ditungsten nitride (space group #141), random substitution of nitrogen by hydrogen, 3.1 defects per 100 lattice sites, i.e. 9% of the N sublattice / PBEsol / shortest H–H distance: 2.79 angstrom / closest H···N contact: 2.88 angstrom / closest H···W contact: 1.98 angstrom / shortest N–N distance: 2.76 angstrom / closest N···W contact: 2.08 angstrom / shortest W–W distance: 2.67 angstrom